| Formula | Theory | Remark | High-frequency relative permittivity (ε∞) | Static dielectric constant (electronic + ionic) |
|---|---|---|---|---|
| amorphous Ge46S49Te5 | r2SCAN+rVV10 | a learned potential made the glass | 8.87 | 16.3 |
| a-Ta₀.₅₃Si₀.₂₁Al₀.₁₃Ti₀.₁₃O₂.₂ | r2SCAN+rVV10 | a learned potential made the glass | 3.67 | 12.3 |
| a-Hf₀.₃Nb₀.₂₇Ti₀.₂₃La₀.₂O₂.₀₄ | r2SCAN+rVV10 | a learned potential made the glass | 4.52 | 22.8 |
| amorphous Al53Y47 oxynitride with 39% N | r2SCAN+rVV10 | a learned potential made the glass | 4.19 | 15.4 |
| amorphous Sb25Ge21Se54 | r2SCAN+rVV10 | a learned potential made the glass | 11.0 | 24.8 |
| a-Ge₀.₁₅Sb₀.₃₅Se₀.₅ | r2SCAN+rVV10 | a learned potential made the glass | 12.6 | 30.5 |
| a-In₀.₆₇Al₀.₃₃O₁.₅ | r2SCAN+rVV10 | a learned potential made the glass | 3.91 | 14.1 |
| a-Ge₀.₃₉Te₀.₀₇Se₀.₅₄ | r2SCAN+rVV10 | a learned potential made the glass | 8.10 | 13.3 |
| amorphous Si58Y37Al5 oxynitride with 15% N | r2SCAN+rVV10 | a learned potential made the glass | 3.15 | 9.85 |
| amorphous As16S84 | r2SCAN+rVV10 | a learned potential made the glass | 4.94 | 5.82 |
| amorphous silicon boron oxynitride (B/(Si+B) = 0.33, N/(N+O) = 0.38) | r2SCAN+rVV10 | a learned potential made the glass | 2.81 | 5.13 |
| amorphous Ge37As23Se40 | r2SCAN+rVV10 | a learned potential made the glass | 11.2 | 18.0 |
| a-Ga₀.₄₃Sn₀.₄₂Zn₀.₀₉Al₀.₀₆O₁.₆₇ | r2SCAN+rVV10 | a learned potential made the glass | 3.88 | 13.1 |
| amorphous silicon aluminum yttrium oxynitride (Al/(Si+Al+Y) = 0.12, Y/(Si+Al+Y) = 0.07, N/(N+O) = 0.66) | r2SCAN+rVV10 | a learned potential made the glass | 3.63 | 8.26 |
| amorphous Al55Ca26P19 oxide | r2SCAN+rVV10 | a learned potential made the glass | 2.68 | 8.50 |
| a-Sn₀.₆₅Ge₀.₂₂Zn₀.₁₃O₁.₈₇ | r2SCAN+rVV10 | a learned potential made the glass | 3.97 | 13.1 |
| a-La₀.₇₆Sc₀.₂₄Ox | r2SCAN+rVV10 | a learned potential made the glass | 4.38 | 26.6 |
| amorphous GeSb2Te4 | r2SCAN+rVV10 | a learned potential made the glass | 20.3 | 48.1 |
| amorphous Al71Ti29 oxide | r2SCAN+rVV10 | a learned potential made the glass | 3.62 | 13.8 |
| amorphous As43Se57 | r2SCAN+rVV10 | a learned potential made the glass | 8.55 | 12.6 |
| amorphous Sb15Si15Se70 | r2SCAN+rVV10 | a learned potential made the glass | 6.87 | 13.2 |
| amorphous Si40Al31Ti19B10 oxide | r2SCAN+rVV10 | a learned potential made the glass | 2.85 | 7.27 |
| amorphous aluminum silicon oxynitride (Si/(Al+Si) = 0.45, N/(N+O) = 0.3) | r2SCAN+rVV10 | a learned potential made the glass | 3.02 | 7.55 |
| a-In₀.₅₉Hf₀.₃Sn₀.₁₁O₁.₇₁ | r2SCAN+rVV10 | a learned potential made the glass | 4.32 | 18.1 |
| amorphous Ba40B34Si26 oxide | r2SCAN+rVV10 | a learned potential made the glass | 2.73 | 9.49 |
| amorphous Ta0.62Al0.27Ba0.11O2.065 | r2SCAN+rVV10 | a learned potential made the glass | 3.68 | 15.0 |
| a-Ge₀.₁₇Si₀.₁₄Te₀.₁₂Se₀.₅₇ | r2SCAN+rVV10 | a learned potential made the glass | 5.97 | 8.16 |
| amorphous Nb47Bi24La15Zn14 oxide | r2SCAN+rVV10 | a learned potential made the glass | 4.74 | 32.2 |
| amorphous Al88Si12 oxynitride with 16% N | r2SCAN+rVV10 | a learned potential made the glass | 2.97 | 7.93 |
| a-Hf₀.₆₄Zr₀.₂₄Mg₀.₁₂O₁.₈₈ | r2SCAN+rVV10 | a learned potential made the glass | 4.35 | 19.4 |
| amorphous In62Al38 oxide | r2SCAN+rVV10 | a learned potential made the glass | 3.78 | 13.6 |
| amorphous Al75Si25 oxynitride with 50% N | r2SCAN+rVV10 | a learned potential made the glass | 3.51 | 9.59 |